formula; space group; system; method; remark; result
a-In–Ga–Zn–O with cation ratio In:Ga:Zn = 1:4:1; -; "O atom (neighbours Ga at 1.80 Å (which has 4 O), Ga at 2.03 Å (3 O), In at 2.11 Å (5 O); 3.17 Å from the defect) at an O vacancy (charge 0; the missing O was bonded to 1 In and 3 Ga; nearest metals Ga at 1.5 Å, Ga at 2.0 Å, Ga at 2.4 Å, In at 2.5 Å and Ga at 3.2 Å), smeared by 1 eV, energy axis anchored to the peak position measured for ZnO"; LAK with a full core hole on r²SCAN geometries; "not checked against measurements; a learned potential made the glass"; "peak cross-section of the O K-edge absorption (1st of 3 peaks) 0.83 Mb; peak cross-section of the O K-edge absorption (2nd of 3 peaks) 1.00 Mb; peak cross-section of the O K-edge absorption (3rd of 3 peaks) 0.42 Mb"
reaction Ir(MeCp)(chd)* → Ir(cyclo[CH2CHCHCHCHCH])(MeCp)* + H* on Ir(111) precovered with 5.6 CO per nm²; -; 1.61 nm² cell, chd: 1,3-cyclohexadiene; harmonic transition-state theory on optB88-vdW//rev-vdW-DF2; "the same calculation in rev-vdW-DF2 missed its lab check on clean surfaces' barriers; includes a transfer of charge that depends on the cell, and is probably overstated; may be too fast, as any rise to the separated fragments isn't counted"; "log10 of the forward rate constant in s⁻¹ (200 °C) 11.6; log10 of the forward rate constant in s⁻¹ (300 °C) 11.7; log10 of the forward rate constant in s⁻¹ (400 °C) 11.8"
cubic ordered Mg0.125Zn0.875Se; F-43m; sodium replacing magnesium, alloy with an ordered atomic arrangement; r²SCAN with HSE06 band edges + a polaron self-interaction correction; "may be too deep; the host's gap may be too narrow; this method missed its lab check"; "transition level above valence band (0/-1) 0.55 eV; transition level below conduction band (0/-1) 1.95 eV"
W(110)-(2×1) with 0.5 ML of O in threefold hollow sites; -; reacted RuO4 (split into O2Ru (on W) and 2 × O (on W)), surface concentration Γ = 0.88 nm⁻²; r²SCAN on r²SCAN+rVV10 geometries; other products may be lower; work function with the adsorbate 5.31 eV
diamond-cubic Ge; Fd-3m; In on Ge's site next to S on Ge's site, in its lowest form at each charge; DD-r²SCAN; -; "lowest principal value of the elastic dipole (positive if it expands the crystal) (charge +1, Fermi level at the valence band top) 4.3 eV; middle principal value of the elastic dipole (positive if it expands the crystal) (charge +1, Fermi level at the valence band top) 5.8 eV; highest principal value of the elastic dipole (positive if it expands the crystal) (charge +1, Fermi level at the valence band top) 5.8 eV"
In2O3 with an amorphous structure; -; "hydroxyl's O at interstitial H (charge -1; with two electrons trapped on metals)"; LAK on r²SCAN geometries; "such values missed their lab check; a learned potential made the glass; most sites may ionize in a larger cell; some sites aren't minima in HSE06; most sites include a lasting rearrangement of the glass; most sites are probably less stable than at charge +1"; "size of the quadrupole coupling C_Q of ¹⁷O (mean over 35 sites) 5.36 MHz; size of the quadrupole coupling C_Q of ¹⁷O (lowest of 35 sites) 2.84 MHz; size of the quadrupole coupling C_Q of ¹⁷O (highest of 35 sites) 7.26 MHz; scatter (1σ) of the size of the quadrupole coupling C_Q of ¹⁷O (over 35 sites) 1.19 MHz; size of the quadrupole coupling C_Q of ¹⁷O (mean over the 4 sites where it's bonded to 2 In) 6.07 MHz; size of the quadrupole coupling C_Q of ¹⁷O (mean over the 30 sites where it's bonded to 3 In) 5.31 MHz"
gas-phase protolysis Rh(EtCp)(cod) + HI → Rh(cod)I + EtCpH; -; EtCpH: 1-ethylcyclopentadiene, cod: 1,5-cyclooctadiene; transition-state theory with Eckart tunneling on ωB97M-V//ωB97X-D3(BJ); this method missed its lab check on rates; "log10 of the reaction probability per collision (100 °C, high-pressure limit) -10.9; log10 of the reaction probability per collision (200 °C, high-pressure limit) -9.5; log10 of the reaction probability per collision (300 °C, high-pressure limit) -8.6; log10 of the reaction probability per collision (400 °C, high-pressure limit) -8.0"
GaN(0001), with three Cl for every four top Ga atoms; -; ligand transfer Cl* + H(Me2amd) → Me2amd* + HCl (Me2amd = N,N'-dimethylacetamidinate), which hands Me2amd to a top Ga atom (originally bonded to 3 N and 2 Cl), 1.05 nm² cell; r²SCAN+rVV10; "not checked against measurements; includes a rearrangement after desorption; the polar slab has an unscreened field"; desorption energy of the gaseous product -0.29 eV